First-principles data

formula; method; remark; result
HF in the presence of O=C(O)C1(F)CC1 at 10000 Pa and 200 °C; B3LYP-D3(BJ); the pressure is the additive's, beside 1,000 Pa of HF; helper's saddle-point energy on nitride -0.39 eV
HF in the presence of O=C(O)C(Cl)(Cl)Cl at 6000 Pa and 250 °C; PySCF (B3LYP, small basis); the pressure is the additive's, beside 1,000 Pa of HF; "helper's saddle-point energy on nitride -0.42 eV; fraction of the nitride etch rate due to the additive 0.49; co-reactant-assisted TS energy on oxide 0.03 eV; base-10 logarithm of the etch rate of the nitride in nm/min -1.91; log10 selectivity towards nitride 2.08"
HF with O=C(O)C(F)(F)C(F)(F)F, 225 °C, 1000 Pa; PySCF (B3LYP, small basis); the pressure is the additive's, beside 1,000 Pa of HF; "helper's saddle-point energy on nitride -0.46 eV; fraction of the nitride etch rate due to the additive 0.51; co-reactant-assisted TS energy on oxide 0.11 eV; log10 selectivity towards nitride 2.30"